Simulation summary

| Crystal | Symmetry | Method | Remark | Mixing energy relative to Hf3Nb3Si2 and Hf3Nb3Sn2 in the R-3 structure [meV per atom] |
|---|---|---|---|---|
| Hf6Nb6Sn3Si | R-3, rhombohedral | BEEF-vdW | doubtful: it includes the strain energy of another functional's geometry | -5.724 |